First-principles data

When Cs2F5Ga (space group P4/mmm, tetragonal) is calculated with r2SCAN, the quadrupole coupling size (Ga) is 37.8 MHz and the highest NQR line (Ga) is 18.9 MHz.